crystal, space group, functional, remark, formation energy [eV per atom]
triclinic BaLaZnNbO6, P1, GGA-PBEsol, -, -2.80
Zn3Si, Cmmm, BEEF-vdW, -, 0.19
tetragonal In5P2As3, I-4m2, HSE, -, -0.35
trigonal Hf2ZrSSe5, P3m1, RPA@r2SCAN, -, -1.55
GaAl2P3, Immm, WC, doubtful: it includes the strain energy of another functional's geometry, -0.27
rhombohedral La2GaTe, R-3m, vdW-DF3-opt1, -, -1.02
YBr2Cl, P1, HSE06+D3(BJ), -, -2.42
Si3GeSn2, P3m1, r²SCAN, -, 0.13
BaCdGa3, I-4m2, GGA-PBEsol, -, -0.43
rhombohedral InGa4P4Sb, R3m, LDA, -, -0.28
orthorhombic Ti2VGe2Si4, C222, GGA-PBEsol, -, -0.55
monoclinic K3NaC4N4, Pm, r²SCAN, -, -0.31
Zr5Zn, P-62m, r2SCAN+SOC, -, -0.02
cubic Mg4SiGeO8, F-43m, LDA, doubtful: it includes the strain energy of another functional's geometry, -2.96
tetragonal TiMoAu, P4/nmm, LDA, -, -0.35
NiPt3Cu8, P-3m1, GGA-PBEsol, -, -0.08
orthorhombic Ca2Y2AgAuTe6, Amm2, LDA, doubtful: it includes the strain energy of another functional's geometry, -1.14
tetragonal ZrTiCl5F, I4mm, GGA-PBEsol, not the ground state, -1.92
tetragonal Ag2ZnPbS4, I-4, SevenNet-0 (machine-learned potential), -, -0.26
rhombohedral Al2PSb, R3m, LDA, -, -0.34
rhombohedral Cd2Zn3O5, R3m, LDA, doubtful: it includes the strain energy of another functional's geometry, -1.46
tetragonal Al2CS, P-4m2, PET-OMat-S (machine-learned potential), -, -0.55
triclinic ZnIn3AsS4, P1, PET-OMAD-S (machine-learned potential), -, -0.52
tetragonal FePt2Ni, P4/mmm, RPA@PBEsol, doubtful: it includes the strain energy of another functional's geometry, -0.30